LDA on r2SCAN+rVV10 geometries run on unsupported 6-cation-layer HfO2 (101) slab cleaved from the tetragonal P42/nmc phase, indexed on a 3.6 × 3.6 × 5.2 Å cell, bare, doped with 2 Lu for Hf and 1 O vacancy per 45 Å² cell, dopants in the outermost cation layer (remark: not checked against measurements; the doped film is only metastable) finished: solution energy (taking up bixbyite Lu2O3 and giving off monoclinic HfO2) = -0.459 eV per Lu, change in the vacuum level difference across the slab relative to the undoped slab (surface closer to the dopants minus surface farther away) = 0.02 eV